{"formula": "ZnF2(110)", "case": "top Zn atom (originally bonded to 5 F), 1.65 nm² cell", "xc": "r2SCAN+rVV10", "Bader atomic charge of Zn [e]": 1.52, "length of the shortest bond between Zn and a surface atom [angstrom]": 1.96}
{"formula": "amorphous InGaZnO₄ with a low mass density of 4.75 g cm⁻³", "case": "O atom (bonded to 2 In and 1 Zn; 3.38 Å from the defect) at an O vacancy holding one H (charge +1; as H on metal; the missing O was bonded to 2 Ga and 1 Zn; nearest metals Zn at 2.0 Å, Ga at 2.5 Å, Ga at 3.3 Å, In at 3.6 Å and In at 3.7 Å)", "xc": "LAK on r2SCAN geometries", "remark": "such values missed their lab check; a learned potential made the glass; includes a lasting rearrangement of the glass", "NQCC C_Q for ¹⁷O [MHz]": 4.59}
{"formula": "clean (100) facet of the cubic polymorph of TaN (distorted structure)", "case": "Si atom (in C3H9Si; bonded to 3 C, and to N of the surface) of reacted SiHMe3 (split into C3H9Si (on N) and H (on Ta)), coverage 0.65 × 10¹⁴ cm⁻²", "xc": "r2SCAN ΔSCF on r2SCAN+rVV10 geometries", "remark": "its lab check passed, but had no case like this; the thin slab distorts; the surface is metastable, as it has a lower form; the slab is probably too thin, so it may be 0.4 eV off; other products may be lower", "Si 2p3/2 core-electron binding energy (CEBE) from E_F on a scale anchored to one measured line [eV]": 101.38}
{"formula": "α-Al2O3", "sg": "R-3c", "case": "Cl on O's site next to a vacancy of O, charge 0, spin 1/2, about C1 symmetry, nucleus: O with 4 Al at 1.82 to 2.04 Å, 3.31 Å from the atom with the most spin", "xc": "HSE", "¹⁷O Fermi contact term [MHz]": -48.8, "electron–nuclear dipolar coupling constant T for ¹⁷O (A∥ = A_iso + 2T) [MHz]": -5.13, "eQV_zz/h at the ¹⁷O nucleus [MHz]": 2.79, "η_EFG": 0.40, "integrated spin magnetization in the atom's Voronoi volume [electrons]": 0.043, "PAW-sphere s spin population of the atom [electrons]": 0.005}
{"formula": "uncharged aqueous species [As(C₆H₄O₂)(OH)]", "case": "trigonal pyramidal, singlet, ligand bound by 2 phenolic O; ligand, in any protonation state: catecholate", "xc": "B3LYP-D4/C-PCM with no outer waters", "maximum harmonic vibrational wavenumber [cm-1]": 3752}
{"formula": "aqueous half-reaction [Au(C2O4)(H2O)2]⁺ + 2 e⁻ ⇌ [Au(C2O4)(H2O)]⁻ + H2O", "case": "ligand, in any protonation state: oxalate", "xc": "r2SCAN-D4/SMD//B3LYP-D4 with no outer waters and a literature proton hydration energy", "remark": "the same calculation in ωB97M-V/SMD missed its lab check; the method's mean absolute error on like measurements is 0.26 V", "standard half-cell reduction potential versus SHE [V]": 1.10}
{"formula": "hydroxylated monoclinic ZrO₂ (-111) surface with a bridging OH density of 4.5 nm⁻²", "case": "reaction O-H* + HfCl4 → O-HfCl3* + HCl at a full inhibitor layer of butylphosphonic acid (bound by BuPO3H2 + OH* → PC4H10O3* + H2O; 4.5 per nm²), A = 1.33 nm², P = 10 Pa", "xc": "transition-state theory on rev-vdW-DF2//r2SCAN+rVV10", "remark": "not checked against measurements; from a constrained structure, not a true saddle; the final products' energy is unknown; the reference layer relaxed to a lower form; with estimated vibrations", "base-10 logarithm of the per-site net rate in s⁻¹ at 150 °C, assuming no competing reactions": -45.5, "base-10 logarithm of the per-site net rate in s⁻¹ at 250 °C, assuming no competing reactions": -36.9, "base-10 logarithm of the per-site net rate in s⁻¹ at 350 °C, assuming no competing reactions": -31.0}
{"formula": "bare Mo(110)", "case": "reaction Mo(PhEt)2 → C16H19Mo* + H* (by C-H scission; Mo(PhEt)2 = bis(ethylbenzene)molybdenum), 1.12 nm² cell", "xc": "rev-vdW-DF2//r2SCAN+rVV10", "remark": "r2SCAN+rVV10 missed its lab check on barriers; a lower path may exist; a structure isn't fully relaxed; crowded by its periodic images", "E_TS − E(separated reactants) [eV]": -3.09}